A surface O atom (bonded to 2 H and Hf; 0.2 Å above the adsorbate-free surface's top heavy atom) beside intact adsorbed TiI4 on OH-terminated m-HfO₂(1̄11) (terminal OH: 2.3 nm⁻², bridging OH: 2.3 nm⁻²) (adsorption density 0.76 nm⁻²) was studied in r²SCAN ΔSCF on r²SCAN+rVV10 geometries (remark: its lab check passed, but had no case like this; a bond of the surface opens), where its O 1s BE (vs. E_vac of the adsorbate-free surface, one-point calibration to experiment) equals 539.23 eV, its binding energy offset of the oxygen 1s photoemission peak from the substrate's own peak equals 4.03 eV, its O 1s BE shift from the substrate line (initial-state part only) equals 2.24 eV and its final-state term of ΔEB(O 1s) relative to the substrate peak equals 1.79 eV.